Calculated properties

crystal & space group & theory & result \\
\hline
Ti$_{2}$Nb$_{2}$Ir & I4/mmm & r²SCAN & unscreened Drude plasma energy 5.18 eV; unscreened plasma energy (minimum over polarisation directions) 2.85 eV; lowest bulk plasmon energy 11.20 eV; −ε$_{1}$/ε$_{2}$ at 633 nm 0.37; percentage of solar radiation absorbed by an opaque slab 34 %; visible light transmission (VLT) through a 10 nm film 18 % \\
Pd8Sb2P & C2/m & r²SCAN & unscreened Drude plasma energy 4.24 eV; unscreened plasma energy (minimum over polarisation directions) 2.90 eV; −ε$_{1}$/ε$_{2}$ at 633 nm 0.15; percentage of solar radiation absorbed by an opaque slab 42 %; visible light transmission (VLT) through a 10 nm film 31 %; hyperbolic spectral bandwidth Δ(ħω) 0.00 eV \\
Ru$_{2}$HfGa & Fm$\bar{3}$m & r²SCAN & unscreened Drude plasma energy 4.60 eV; lowest bulk plasmon energy 15.26 eV; percentage of solar radiation absorbed by an opaque slab 49 %; visible light transmission (VLT) through a 10 nm film 21 %; mean imaginary dielectric constant ε₂ due to interband transitions at wavelengths of 800 to 2500 nm 16 \\
MgVRuRh & F$\bar{4}$3m & r²SCAN & unscreened Drude plasma energy 1.62 eV; lowest bulk plasmon energy 8.90 eV; percentage of solar radiation absorbed by an opaque slab 37 %; visible light transmission (VLT) through a 10 nm film 10 %; mean imaginary dielectric constant ε₂ due to interband transitions at wavelengths of 800 to 2500 nm 45 \\
Nb$_{5}$Te & Cmmm & r²SCAN & unscreened Drude plasma energy 3.95 eV; unscreened plasma energy (minimum over polarisation directions) 3.72 eV; lowest bulk plasmon energy 20.93 eV; −ε$_{1}$/ε$_{2}$ at 633 nm 0.09; percentage of solar radiation absorbed by an opaque slab 38 %; visible light transmission (VLT) through a 10 nm film 18 % \\
ScRu$_{6}$P$_{4}$ & P$\bar{6}$m2 & r²SCAN & unscreened Drude plasma energy 3.04 eV; unscreened plasma energy (minimum over polarisation directions) 2.06 eV; lowest bulk plasmon energy 9.66 eV; percentage of solar radiation absorbed by an opaque slab 44 %; visible light transmission (VLT) through a 10 nm film 18 %; hyperbolic spectral bandwidth Δ(ħω) 0.16 eV \\
In5Sn7 & Pmm2 & r²SCAN & unscreened Drude plasma energy 7.52 eV; unscreened plasma energy (minimum over polarisation directions) 6.73 eV; lowest bulk plasmon energy 12.30 eV; −ε$_{1}$/ε$_{2}$ at 633 nm 1.8; percentage of solar radiation absorbed by an opaque slab 11 %; visible light transmission (VLT) through a 10 nm film 11 % \\
ScRu$_{2}$Sn & P4/mmm & r²SCAN & unscreened Drude plasma energy 4.91 eV; unscreened plasma energy (minimum over polarisation directions) 4.73 eV; lowest bulk plasmon energy 15.23 eV; percentage of solar radiation absorbed by an opaque slab 52 %; visible light transmission (VLT) through a 10 nm film 29 %; hyperbolic spectral bandwidth Δ(ħω) 0.00 eV \\
LaAuCd & P$\bar{6}$2m & r²SCAN & unscreened Drude plasma energy 3.66 eV; unscreened plasma energy (minimum over polarisation directions) 3.34 eV; lowest bulk plasmon energy 8.85 eV; −ε$_{1}$/ε$_{2}$ at 633 nm 0.48; percentage of solar radiation absorbed by an opaque slab 39 %; visible light transmission (VLT) through a 10 nm film 30 % \\
Sr2Ni4SnAs3 & P-4m2 & r²SCAN & unscreened Drude plasma energy 4.02 eV; unscreened plasma energy (minimum over polarisation directions) 2.92 eV; lowest bulk plasmon energy 15.01 eV; −ε$_{1}$/ε$_{2}$ at 633 nm 0.38; percentage of solar radiation absorbed by an opaque slab 45 %; visible light transmission (VLT) through a 10 nm film 49 % \\
FeCoIrAl & F-43m & r²SCAN & unscreened Drude plasma energy 5.21 eV; lowest bulk plasmon energy 19.55 eV; percentage of solar radiation absorbed by an opaque slab 45 %; visible light transmission (VLT) through a 10 nm film 12 %; mean imaginary dielectric constant ε₂ due to interband transitions at wavelengths of 800 to 2500 nm 11 \\
Lu$_{5}$Si$_{3}$B & P6$_{3}$/mcm & r²SCAN & unscreened Drude plasma energy 2.56 eV; unscreened plasma energy (minimum over polarisation directions) 2.00 eV; lowest bulk plasmon energy 15.75 eV; percentage of solar radiation absorbed by an opaque slab 47 %; visible light transmission (VLT) through a 10 nm film 28 %; hyperbolic spectral bandwidth Δ(ħω) 0.00 eV \\
Nb$_{5}$GaSi$_{2}$ & I4/mcm & r²SCAN & unscreened Drude plasma energy 2.69 eV; unscreened plasma energy (minimum over polarisation directions) 2.55 eV; lowest bulk plasmon energy 20.08 eV; percentage of solar radiation absorbed by an opaque slab 42 %; visible light transmission (VLT) through a 10 nm film 19 %; hyperbolic spectral bandwidth Δ(ħω) 0.00 eV \\
YSc$_{2}$S$_{3}$ & Immm & r²SCAN & unscreened Drude plasma energy 5.97 eV; unscreened plasma energy (minimum over polarisation directions) 5.37 eV; lowest bulk plasmon energy 2.86 eV; spectral width of the transmission window above the plasmon 0.00 eV; −ε$_{1}$/ε$_{2}$ at 633 nm 2.7; percentage of solar radiation absorbed by an opaque slab 27 % \\
Cu$_{2}$Al & Cmcm & r²SCAN & unscreened Drude plasma energy 7.81 eV; unscreened plasma energy (minimum over polarisation directions) 7.23 eV; lowest bulk plasmon energy 15.83 eV; −ε$_{1}$/ε$_{2}$ at 633 nm 0.98; percentage of solar radiation absorbed by an opaque slab 28 %; visible light transmission (VLT) through a 10 nm film 41 % \\
Ta$_{2}$Mn$_{3}$Co & R$\bar{3}$m & r²SCAN & unscreened Drude plasma energy 3.34 eV; unscreened plasma energy (minimum over polarisation directions) 3.15 eV; lowest bulk plasmon energy 20.38 eV; −ε$_{1}$/ε$_{2}$ at 633 nm 0.00; percentage of solar radiation absorbed by an opaque slab 40 %; visible light transmission (VLT) through a 10 nm film 16 % \\